Calculated properties

With DFT-r2SCAN, we obtain for an O atom (bonded to 2 In and 1 Zn; to 2 In and 2 Zn without the defect; 2.75 Å from the defect) at an O vacancy holding one H (charge +1; as H on metal; the missing O was bonded to 1 In, 1 Ga and 2 Zn; nearest metals Ga at 1.9 Å, Zn at 2.3 Å, Zn at 2.4 Å, In at 2.5 Å and Zn at 3.2 Å) in InGaZnO₄ (amorphous) (remark: such values missed their lab check; a learned potential made the glass) a quadrupole coupling C_Q of ¹⁷O of 4.87 MHz and a field-gradient asymmetry η of 0.24.

Calculations on Ni on Ga's site in wurtzite GaN (P63mc) (charge -1, spin 1, about C1 symmetry, nucleus: Ga with 4 N at 1.90 to 1.96 Å, 3.15 Å from the atom with the most spin) with DFT-HSE06 (remark: the isotropic part lacks core polarization) yield an isotropic ⁶⁹Ga hyperfine coupling a of 13.6 MHz and an axial ⁶⁹Ga hyperfine coupling b (A∥ = a + 2b) of 0.88 MHz.

With r2SCAN-D4//ωB97X-D3(BJ), we obtain for the electron-attachment-induced fragmentation of vapor-phase SnFBr₂ into SnBr₂⁻ and neutral F (remark: not checked against measurements) a thermochemical threshold energy at 0 K of 1.39 eV.

With PBE0-D3(BJ)/SMD//B3LYP-D4, we obtain for the Si-O bond-breaking step in wet etching of Ga silicate by aqueous HF₂⁻ (cluster model Si(OH)₃-OGa(OH)₂(H₂O)) (3 further explicit waters, etchant at 1 mol/L, associative path) (remark: this method missed its lab check; includes the metal's uptake of water; the metal may hold too few waters; forms with a further bridge, which can be much lower, were left out) a Gibbs energy of the reactant complex relative to the separated reactants (25 °C) of -20.9 kJ/mol, a Gibbs energy of the first intermediate relative to the separated reactants (adduct, 25 °C) of 26.9 kJ/mol, a Gibbs energy of the second transition state relative to the separated reactants (2 H transfers, 25 °C) of 26.8 kJ/mol, a Gibbs energy of the second intermediate relative to the separated reactants (adduct, 25 °C) of 6.1 kJ/mol, a Gibbs energy of the third transition state relative to the separated reactants (Si-O breaks, 25 °C) of 16.4 kJ/mol and a Gibbs energy of the product complex relative to the separated reactants (25 °C) of -22.4 kJ/mol.

With r2SCAN+rVV10, we obtain for a Cl atom (in ClH2Si; bonded to Si, and to Ta of the surface) of reacted SiH2Cl2 (split into ClH2Si (on Ta) and Cl (on Ta)) on clean, distorted cubic TaN(100) surface (coverage 0.65 per nm²) (remark: the thin slab distorts; the surface is metastable, as it has a lower form; other products may be lower) a bond length Cl-Si of 2.25 Å, a bond length Cl-Ta (to the surface) of 2.60 Å and a height above the adsorbate-free surface's top heavy atom of 2.0 Å.

Calculations on the reaction HfCp(NMe2)3 → C11H22HfN3* + H* (by C-H scission; HfCp(NMe2)3 = (cyclopentadienyl)tris(dimethylamido)hafnium) at a full inhibitor layer of diethyl sulfide (bound by Et2S → C4H9S* + ½ H2; 2.7 per nm²), less one molecule per cell, on bare (111) face of copper (1.48 nm² cell) with rev-vdW-DF2//r2SCAN+rVV10 (remark: not checked against measurements; an unconfirmed saddle) yield a transition-state energy (relative to the separated reactants) of 0.07 eV, an activation barrier (from the adsorbed state) of 0.87 eV and a shift of the transition-state energy by the inhibitor (inhibited less uninhibited surface, each at its best site) of 0.41 eV.

Calculations on the etch step (*Si)(*SiH)2SiCl + HCl(g) → (*SiH)2SiCl2 + *SiH (HCl breaking the Si-Si back bond) on slab of Si(110) whose top-layer atoms are each capped with one H (1.25 nm² cell) with rev-vdW-DF2//r2SCAN+rVV10 (remark: r2SCAN+rVV10 missed its lab check on barriers) yield an activation barrier (from the adsorbed state) of 2.11 eV, a transition-state energy (relative to the separated reactants) of 1.93 eV and a reverse barrier of 2.37 eV.

Calculations on polar orthorhombic (Pca21) ZrO2 with Ce on 3.12% of the cation sites (stress-free, one quasi-random Zr31CeO64 cell) with r2SCAN+rVV10 (remark: not checked against measurements) yield a Hill bulk modulus of 210 GPa and a Hill shear modulus of 107 GPa.